First-principles data

Mg₆InAl (P4/mmm, no. 123) by r2SCAN -> energy of formation -0.05 eV/atom
Pt2AgSe4 (I41/amd), Pd substituting for Pt, 1 in 8 by PET-OMat-S (machine-learned potential) -> substitution energy 0.08 eV
La₂YScO₆ (R3, no. 146), strontium substituting for lanthanum (site 2 of 2), 1 of 6 replaced by r2SCAN -> substitution energy 3.86 eV
Au₃Ag₂In₃ (P6₃/mcm, no. 193), zinc substituting for silver, 1 of 8 replaced by r2SCAN -> substitution energy 0.04 eV
ZrPtGe (P63mc), Sn substituting for Ge, 1 in 12 by PBEsol -> substitution energy 0.45 eV
V₂Mo₂Ge₃Si₅ (Amm2, no. 38), zirconium substituting for vanadium (next to 3 Ge and 7 Si), 1 of 6 replaced by HSE06 -> substitution energy 0.52 eV
WTeO6 (R-3) by LDA (remark: doubtful: it includes the strain energy of another functional's geometry) -> energy of mixing from TeO3 and WO3 in the R-3c structure 1.492 meV/atom
Cd₂SSe (100) (Pmmn, no. 59), film thickness 5.8 Å by rMS-RPBEl -> work function 4.78 eV
Cr2Rh5, (001) film, about 10 Å thick ({11-23} on the underlying hexagonal axes), with Ir for the outermost Rh by N12 -> density of states within about 0.2 eV of the Fermi level 1.303 states/eV per atom, spin polarisation near the Fermi level 9.69 %, largest spin moment on one atom 1.949 μB
ScSb (11-20) (P6₃/mmc, no. 194), film thickness 8.2 Å by WC -> work function 4.18 eV
V₃Cu₂ (001) (I4/mmm, no. 139), film thickness 13.7 Å by GAM -> work function 4.41 eV
Au14ZnIn (P4/mmm), Pd substituting for Au (site 2 of 5), 1 in 28 by r2SCAN+SOC -> density of states within about 0.4 eV of the Fermi level 0.319 states/eV per atom
RbK₂Cu₃As₂ (R-3m, no. 166), neutral potassium vacancy, vs. pure elements, 32 atoms/cell by r2SCAN+rVV10 -> defect formation energy 2.00 eV
L12 TaIr₃ (311), film thickness 3.5 Å by HSE06 -> work function 4.62 eV
MgZr₂Ir₃ (P4/mmm, no. 123), platinum substituting for iridium (next to 6 Ir, 4 Mg and 4 Zr), 1 of 12 replaced by r2SCAN -> lattice constant a 3.328 Å, lattice constant c 9.254 Å, mean distance from the doped site to its 14 nearest neighbours 2.995 Å, change in volume per atom 0.399 %
Zr2S3Se (Pmn21), sheet, 4 layers by rVV10 -> calculated smallest direct gap 0.730 eV
MgRu₂Al₃ (101) (P4/mmm, no. 123), film thickness 11.7 Å by rev-vdW-DF2 -> density of states within about 0.2 eV of the Fermi level 0.478 states/eV per atom
L10 VRh (110), film thickness 9.5 Å by PBEsol -> surface energy 2.89 J/m2
CuRhSnSe₄ (Imma, no. 74), iridium substituting for rhodium, 1 of 4 replaced by TASK -> calculated widest gap near the Fermi level 0.677 eV, calculated gap between filled and empty levels 0.677 eV
Ti₃Ru (Fm-3m, no. 225) by BEEF-vdW -> energy of formation -0.29 eV/atom
Ga₅PAs₃Sb (R3m, no. 160), bismuth substituting for arsenic (site 1 of 3), 1 of 12 replaced by HSE06 (remark: doubtful: it includes the strain energy of another functional's geometry) -> substitution energy 1.22 eV
Ca₂RhPd₃Ge₄ (P-4m2, no. 115), neutral palladium vacancy (4-fold site), vs. pure elements, 40 atoms/cell by MS2 (remark: doubtful: it includes the strain energy of another functional's geometry) -> defect formation energy 1.97 eV
GaO (Immm), (010) surface, 4.0 Å film by r2SCAN+D3(BJ) -> ionization energy 5.86 eV
L12 PtCu₃, tin substituting for platinum, 1 of 8 replaced by MS-PBEl (remark: doubtful: it includes the strain energy of another functional's geometry) -> substitution energy -0.01 eV